First-principles data

With SCAN, we obtain for CdNb₂O₆ in Amm2, orthorhombic a theoretical energy band gap of 3.51 eV.
Calculations on SrZnOTe in Cmc2₁, orthorhombic with hybrid DFT (HSE06) yield a theoretical energy band gap of 2.75 eV.
With HSE06+D3, we obtain for an isolated sheet of CdAt₂ in R3̄m, rhombohedral (3-layer stack) a theoretical energy band gap of 2.42 eV.
Calculations on In₄BiSb₃ in I4mm, tetragonal with hybrid DFT (HSE06) yield a theoretical energy band gap of 0.00 eV.
Calculations on ordered Cd₀.₂Zn₀.₈S₀.₄Se₀.₆ in Imm2, orthorhombic with hybrid DFT (HSE06) yield a theoretical energy band gap of 2.23 eV.
With hybrid DFT (HSE06), we obtain for Ca₂H₃Br (112̄0) in P3̄m1, trigonal (film 11.6 angstroms in thickness) a theoretical energy band gap of 2.88 eV.
Calculations on BaPt₂GeBi (010) in P2₁/m, monoclinic (film 9.3 angstroms in thickness) with hybrid DFT (HSE06) yield a theoretical energy band gap of 0.00 eV.
Calculations on Ba₂MnO₄ (001) in I4/mmm, tetragonal (film 13.1 angstroms in thickness) with vdW-DF-cx (remark: not the ground state) yield a theoretical energy band gap of 0.00 eV.